## B substituting for Si at the Σ5 (310)[001] symmetric tilt grain boundary in fluorite NiSi2, solute swapped for a Si atom 2.1 Å from the plane of the boundary, one per 0.92 nm² of boundary area
DFT-r2SCAN results
remark: not checked against measurements
segregation energy relative to a substitutional site in bulk NiSi2 (negative = favorable segregation): -0.56 eV